* BaSb2O6 (11-20) (P-31m)/Ba2SnO4 (001) (I4/mmm) interface: r2SCAN+rVV10 with HSE06 band edges valence offset (film less substrate) -0.92 eV, conduction offset (film less substrate) -0.48 eV
* P2/c ScTaO4(110) on Fm-3m Rb2PbCl6(110): r2SCAN+rVV10 with HSE06 band edges valence offset (film less substrate) 0.37 eV, conduction offset (film less substrate) 3.88 eV
* Ta2Ni on an AlGaN2 (000-1) substrate: r2SCAN with HSE06 band edges (remark: this method failed its lab check) electron barrier 2.37 eV, hole barrier 1.81 eV
* P63/mmc Re(10-11) on I-42d ZnSiAs2(110): r2SCAN+rVV10 (remark: this method failed a lab check: work of separation) work of separation 3.63 J/m²